Within harmonic transition-state theory on RPBE//rev-vdW-DF2, Al(CH<sub>3</sub>)I<sub>2</sub>* dissociation to Al(CH<sub>3</sub>)I* + I* at the (111) surface of copper (remark: a bond is so stretched that an adsorbate may be little more than its pieces) is found to have a log10 of the reverse rate coefficient in s⁻¹ per surface site at 300 °C, for unit coverages of the reacting species of 11.6.

Within harmonic transition-state theory on RPBE//rev-vdW-DF2, the reaction Ru(cymene)(tmm)* → Ru(tmm)* + cymene* on Ru(0001) (cymene: p-cymene, tmm: trimethylenemethane) (remark: DFT didn't follow the whole path; the saddle is mainly another motion than the bond's breaking) is found to have a log10 of the reverse rate coefficient in s⁻¹ per surface site at 300 °C, for unit coverages of the reacting species of -11.4 and a log10 of the reactive sticking coefficient at 300 °C of -20.0.

Within harmonic transition-state theory on rev-vdW-DF2, SiH<sub>3</sub>F* dissociation to SiH<sub>2</sub>F* + H* at the (211) surface of iridium (remark: this method missed its lab check on barriers; a pose with a barely broken bond is lower; it probably has a faster way to split; no saddle was found on the path) is found to have a log10 of the reverse rate coefficient in s⁻¹ per surface site at 300 °C, for unit coverages of the reacting species of -2.5.

Within harmonic transition-state theory on RPBE//rev-vdW-DF2, the reaction Al(N(CH3)2)2(acac)* → Al(N(CH3)2)2* + acac* on Al/Ir-terminated IrAl(110) (acac: acetylacetonate) (remark: the saddle has no imaginary mode on a rigid slab; the barrier may be too low, as DFT didn't follow the whole path) is found to have a log10 of the reverse rate coefficient in s⁻¹ per surface site at 300 °C, for unit coverages of the reacting species of 10.3 and a log10 of the reactive sticking coefficient at 300 °C of -13.4.

Within harmonic transition-state theory on r²SCAN+rVV10//rev-vdW-DF2, adsorbed NH<sub>2</sub> + adsorbed O → adsorbed NH + adsorbed OH on Ru/Si-terminated CsCl-type RuSi(110) (remark: the same calculation in rev-vdW-DF2 missed its lab check on barriers) is found to have a log10 of the reverse rate coefficient in s⁻¹ per surface site at 300 °C, for unit coverages of the reacting species of 8.1.

Within harmonic transition-state theory on optB88-vdW//rev-vdW-DF2, MoO<sub>2</sub>* → MoO* + O* on Mo(321) precovered with 16.2 Si/nm² (1.11 nm² cell) (remark: the same calculation in rev-vdW-DF2 missed its lab check on clean surfaces' barriers; the barrier may be far too high, as the path may not begin at the reactant's lowest pose; the saddle has no imaginary mode on a rigid slab) is found to have a log10 of the reverse rate coefficient in s⁻¹ per surface site at 300 °C, for unit coverages of the reacting species of -0.3.

Within harmonic transition-state theory on rev-vdW-DF2, the reaction NH* → H* + N* on Al/Ni-terminated NiAl(110) precovered with 10.7 O per nm² (0.94 nm² cell) (remark: this method missed its lab check on clean surfaces' barriers; the surface itself rearranges) is found to have a log10 of the reverse rate coefficient in s⁻¹ per surface site at 300 °C, for unit coverages of the reacting species of 3.0.

the reaction NbH(Cp)* → NbH* + (Cp)* on Si-terminated NbSi2(10-12) was studied in harmonic transition-state theory on r²SCAN+rVV10//rev-vdW-DF2 (remark: the same calculation in rev-vdW-DF2 missed its lab check on barriers; the surface itself rearranges; no saddle, and the path may rise further), where its log10 of the reverse rate coefficient in s⁻¹ per surface site at 300 °C, for unit coverages of the reacting species equals 8.4.

the surface reaction Mo(NH<sub>2</sub>)Br<sub>4</sub>(ads) → Mo(NH)Br<sub>4</sub>(ads) + H(ads) on the Mo/N-terminated (001) plane of β-Mo<sub>2</sub>N was studied in harmonic transition-state theory on r²SCAN+rVV10//rev-vdW-DF2 (remark: the same calculation in rev-vdW-DF2 missed its lab check on barriers), where its log10 of the reverse rate coefficient in s⁻¹ per surface site at 300 °C, for unit coverages of the reacting species equals 1.0.

the dissociation of adsorbed Ru(C₂H₅)Cl₃ into adsorbed RuCl₃ and C₂H₅ on the Al-terminated RuAl(100) surface was studied in harmonic transition-state theory on optB88-vdW//rev-vdW-DF2 (remark: the same calculation in rev-vdW-DF2 missed its lab check on barriers; a bond is so stretched that an adsorbate may be little more than its pieces), where its log10 of the reverse rate coefficient in s⁻¹ per surface site at 300 °C, for unit coverages of the reacting species equals 3.0.

WOI<sub>2</sub>* dissociation to WI<sub>2</sub>* + O* at the (110) surface of tungsten was studied in harmonic transition-state theory on r²SCAN+rVV10//rev-vdW-DF2 (remark: the same calculation in rev-vdW-DF2 missed its lab check on barriers; a bond is so stretched that an adsorbate may be little more than its pieces; further bonds break past the saddle), where its log10 of the reverse rate coefficient in s⁻¹ per surface site at 300 °C, for unit coverages of the reacting species equals -1.1.

the reaction WOF4* → WF4* + O* on Si-terminated tetragonal WSi2(112) was studied in harmonic transition-state theory on RPBE//rev-vdW-DF2 (remark: the surface itself rearranges; a lower path, on which other bonds change too, may exist; only an estimate, as no saddle converged), where its log10 of the reverse rate coefficient in s⁻¹ per surface site at 300 °C, for unit coverages of the reacting species equals -4.6.

Within harmonic transition-state theory on RPBE//rev-vdW-DF2, the reaction of adsorbed AlH(CH<sub>3</sub>)<sub>2</sub>Br with adsorbed TiBr<sub>3</sub> to give adsorbed Al(CH<sub>3</sub>)<sub>2</sub>Br and adsorbed TiHBr<sub>3</sub> on Al-terminated γ-TiAl(110) (remark: close to its periodic image, so may depend on the cell's size; the barrier may be far too high, as the path may not begin at the reactant's lowest pose; only an estimate, as no saddle converged) is found to have a log10 of the reverse rate coefficient in s⁻¹ per surface site at 300 °C, for unit coverages of the reacting species of 1.5.

Within harmonic transition-state theory on rev-vdW-DF2, the reaction Rh(EtCp)(chd)* → Rh(cyclo[CH2CHCHCHCHCH])(EtCp)* + H* on Rh(211) (chd: 1,3-cyclohexadiene) (remark: this method missed its lab check on barriers; a bond is so stretched that an adsorbate may be little more than its pieces; further bonds break past the saddle) is found to have a log10 of the reverse rate coefficient in s⁻¹ per surface site at 300 °C, for unit coverages of the reacting species of -5.3.

the elementary step SiBr<sub>2</sub>Cl<sub>2</sub>* → SiBr<sub>2</sub>Cl* + Cl* on Si-terminated MoSi<sub>2</sub>(10-11) (hexagonal phase) was studied in harmonic transition-state theory on optB88-vdW//rev-vdW-DF2 (remark: the same calculation in rev-vdW-DF2 missed its lab check on barriers; the surface itself rearranges), where its log10 of the reverse rate coefficient in s⁻¹ per surface site at 300 °C, for unit coverages of the reacting species equals -1.7.

the reaction SiH3Br* → SiH2Br* + H* on Si-terminated C54-TiSi2(111) was studied in harmonic transition-state theory on optB88-vdW//rev-vdW-DF2 (remark: the same calculation in rev-vdW-DF2 missed its lab check on barriers; the saddle is mainly another motion than the bond's breaking), where its log10 of the reverse rate coefficient in s⁻¹ per surface site at 300 °C, for unit coverages of the reacting species equals 5.6 and its log10 of the reactive sticking coefficient at 300 °C equals -2.9.